Calculated properties

vdW-DF3-opt1 gives InKSe2 [P-3m1, No. 164] an E_form of -0.91 eV atom⁻¹.

vdW-DF2 gives MgGeSb2O8 [C2/m, No. 12] an E_form of -1.66 eV atom⁻¹.

LDA predicts that Hg2Ge2P3Bi [C2, No. 5] has an E_form of 0.09 eV atom⁻¹.

PBEsol predicts that InZn2Zr3 [P4/mmm, No. 123] has an E_form of -0.32 eV atom⁻¹.

PET-OMat-S (machine-learned potential) predicts that ScCuAg [I4mm] has an E_form of -0.26 eV atom⁻¹.

MS-PBEl gives InAl2Rh3 [P4/mmm, No. 123] (remark: doubtful: it includes the strain energy of another functional's geometry) an E_form of -0.93 eV atom⁻¹.

PET-MAD-S 1.6 (machine-learned potential) predicts that PtPdMg2Ca [Cmcm, No. 63] has an E_form of -0.73 eV atom⁻¹.

BLYP gives Cu2AuPd [R3m, No. 160] an E_form of -0.01 eV atom⁻¹.

LDA gives Sc3Sb2 [R-3m, No. 166] an E_form of -0.71 eV atom⁻¹.

PET-OMat-S (machine-learned potential) predicts that Sc2SbTe [R-3m, No. 166] has an E_form of -1.05 eV atom⁻¹.

r2SCAN predicts that Ca2K2SbAs [P4mm, No. 99] has an E_form of -1.00 eV atom⁻¹.

LDA gives SnGe2Pb2 [Cm] an E_form of 0.16 eV atom⁻¹.

HSE06 predicts that SnFeRuZr [F-43m, No. 216] has an E_form of -0.34 eV atom⁻¹.

PBEsol gives HgAgPO4 [Pc, No. 7] an E_form of -1.25 eV atom⁻¹.

OFR2 predicts that NbAlBa2O6 [Fm-3m, No. 225] has an E_form of -3.10 eV atom⁻¹.

r2SCAN+rVV10 gives Hf3STe5 [P3m1, No. 156] an E_form of -1.11 eV atom⁻¹.